We ran HISS on Cu2MnGeSe4 (I-42m, no. 121) and found that its largest single-site spin moment (m_max) is 4.569 μ_B. When a silicon substitutional on arsenic in Rb2SrCaAs2 (P-4m2, no. 115) (1 out of 8) is calculated with PBEsol+SOC (remark: doubtful: differences from other cells or methods may come from unequal k-meshes, smearings or other settings), the largest single-site spin moment (m_max) is 0.188 μ_B.